Q: What does r²SCAN+rVV10 give for ZnTe(110) [F-43m]/TaRuSb(110) [F-43m]?
A: The work of separation is 1.86 J m-2, the smallest cross-interface atomic separation is 2.63 angstrom and the interface dipole Δ is -0.263 eV.

Q: What does r²SCAN+rVV10 give for P6322 Ni3N(11-21) on Pnma BaBr2(001)?
A: The smallest cross-interface atomic separation is 2.47 angstrom and the interface dipole Δ is 1.79 eV.

Task: estimate the r²SCAN+rVV10 result for KMgF3(100) [Pm-3m]/BaTiO3(100) [P4mm].
Answer: work of separation 1.88 J m-2, smallest cross-interface atomic separation 2.02 angstrom and interface dipole Δ 1.58 eV

Task: estimate the r²SCAN+rVV10 result for YAlO3(001) [Pnma]/Gd3GaO6(110) [Cmc21].
Answer: work of separation 2.39 J m-2, smallest cross-interface atomic separation 1.98 angstrom and interface dipole Δ 0.978 eV

Task: estimate the a dielectric-dependent hybrid with spin–orbit coupling result for the β-(Al0.25Ga0.75)2O3–β-Al1.5In0.25Ga0.25O3 heterointerface on β-AlGaO3(001).
Answer: conduction band offset of β-Al1.5In0.25Ga0.25O3 with respect to β-(Al0.25Ga0.75)2O3 0.461 eV, computed bandgap of β-(Al0.25Ga0.75)2O3 5.66 eV and computed bandgap of β-Al1.5In0.25Ga0.25O3 6.37 eV

Q: What does r²SCAN+rVV10 give for P4/mbm Hf3Ge2(100) on F-43m BeS(110)?
A: The smallest cross-interface atomic separation is 2.32 angstrom and the interface dipole Δ is -0.979 eV.

Task: estimate the r²SCAN+rVV10 result for Ag(110) [Fm-3m]/PbF2(111) [Fm-3m], coincidence cell 2.
Answer: smallest cross-interface atomic separation 2.46 angstrom and interface dipole Δ 0.395 eV

Task: estimate the r²SCAN+rVV10 with HSE06 band edges result for Fm-3m NaF(100) on Fm-3m RbF(100).
Answer: valence band offset of NaF with respect to RbF -0.400 eV and conduction band offset of NaF with respect to RbF 0.694 eV

Q: What does r²SCAN+rVV10 give for Cu(110) [Fm-3m]/TaN(10-11) [P-62m]?
A: The work of separation is 2.69 J m-2, the smallest cross-interface atomic separation is 1.87 angstrom and the contact potential is 0.385 eV.

Task: estimate the r²SCAN+rVV10 result for SrO(100) [Fm-3m]/In2O3(100) [Ia-3].
Answer: smallest cross-interface atomic separation 2.03 angstrom

Q: What does r2SCAN give for YAs on BeTe(110)?
A: The γ_int is -0.200 J m-2.

Q: What does r²SCAN+rVV10 give for WSSe on PdSe2?
A: The E_bind is 16.0 meV/Å², the interface spacing is 3.39 angstrom and the interface dipole Δ is -0.0665 eV.